First-principles data

| Crystal | Space group | System | Method | Result |
|---|---|---|---|---|
| rocksalt zinc monoxide | Fm-3m, no. 225 | (001) surface plane, 4.3 Å thin film | SevenNet-0 (machine-learned potential) | γ_surf 0.6 J m⁻² |
| germanium monoarsenide | - | two-dimensional crystal | LDA | electron affinity 4.1 eV |